Calculated properties

[PBEsol] AlGa3P2As2 (space group Pm): average distance d_avg from Al to the 4 nearest atoms = 2.395 Å, average distance d_avg from Ga to the 4 nearest atoms = 2.409 Å
[PBE] NbSi3C4 (space group P3m1, trigonal), B_{C} defect (site 2 of 4), 1 in 16: density of states within about 0.4 eV of the Fermi energy = 0.229 states/eV per atom
[PBE+D3(BJ)] Sb2Te3 (space group Pnma, orthorhombic), 2D sheet, 2 layers: cleavage energy Ecl = 0.56 J/m2
[PBE] In2AlSb3 (100) (space group I-4m2, tetragonal), 9.2 Å film: E_surf = 0.40 J/m2
[PBE] PdSn4 (110) (space group Ccce, orthorhombic), 8.6 Å film: density of states within about 0.2 eV of the Fermi energy = 0.462 states/eV per atom
[r2SCAN] Pt2Al3 (space group P-3m1), In substituting for Al (11-fold site), 1 in 18: a = 4.221 Å, cell length c = 5.234 Å, ⟨dNN⟩ (dopant site, 11-fold coordination) = 2.883 Å, relative change in volume per atom = 1.487 %
[PBE+D3(BJ)] Al2GaB3N3As3 (space group P-62m) (remark: doubtful): mean electronic dielectric constant ε∞ = 12.40, isotropically averaged refractive index n(λ → ∞) = 3.522
[r2SCAN+rVV10] ordered Sn0.5Ge0.5Si2N4 (space group R3m, rhombohedral), V_{N}[0] defect (next to 1 Ge and 3 Si), 28-atom cell, from the pure elements (remark: doubtful: it includes the strain energy of another functional's geometry): formation enthalpy = 4.10 eV
[AM05] Pt3CuAl4 (space group R3), neutral Al vacancy (next to 2 Cu and 5 Pt), 32-atom cell (remark: doubtful): density of states within about 0.4 eV of the Fermi energy = 0.172 states/eV per atom
[PBE] CdInAlO4 (11-20) (space group R3m, rhombohedral), 6.7 Å film: E_surf = 0.74 J/m2
[PBE] θ-Al2O3 (100) (space group C2/m, monoclinic), 5.8 Å film: E_surf = 0.56 J/m2 [experimental value: Al2O3 (phase not stated): mean surface energy = 0.905 J/m² (polycrystal)]
[HSE06@PBE] ZrS2 (001) (space group P21/c, monoclinic), 6.2 Å film: electron affinity (EA) = 4.80 eV